First-principles data

Q: What does r2SCAN0 give for KAlTi2O6 (Amm2) (on the lattice of KAlZr2O6)?
A: The calculated electronic band gap is 5.50 eV.

Q: What does PBEsol give for CaTiO3 (R3m) (remark: without LO-TO splitting)?
A: The maximum zone-center phonon frequency (no LO-TO splitting) is 631 cm^-1.

Q: What does PBEsol give for Sn4SSe3 (Pmmm) (keeping the Cd4SSe3 lattice)?
A: The incompressibility is 111 GPa.

Task: estimate the PBE0@PBE result for a two-dimensional (2D) nanosheet of As2Se3 (uniaxial strain ε_yy = +1.2%, y in-plane and ⊥ shortest lattice vector).
Answer: electron affinity χ 4.07 eV

Q: What does rev-vdW-DF2 give for Cd2Sc2InGaO8 (C2/m) ((010) biaxial strain, ε = -1%)?
A: The calculated min. direct gap is 1.818 eV.

Q: What does LDA give for In2PBr (P-6m2) (remark: doubtful)?
A: The electron band mass is 0.51 m_e.

Task: estimate the revTPSS result for Fe2PBr (R-3m) (at 3 gigapascals).
Answer: average volume per atom 14.3 Å³/atom

Task: estimate the PBE result for Ru4Co3 (R-3m) (remark: doubtful: it includes the strain energy of another functional's geometry).
Answer: formation energy per atom 0.20 eV/atom